{"formula": "V3Co7", "sg": "C2/m", "xc": "MEAM (force field)", "bulk modulus K [GPa]": 183}
{"formula": "MgScCrS4", "sg": "Imma", "case": "neutral Sc-on-Mg antisite, 28-atom cell, from the pure elements", "xc": "optB88-vdW", "remark": "doubtful: it includes the strain energy of another functional's geometry", "ΔE_f [eV]": -0.51}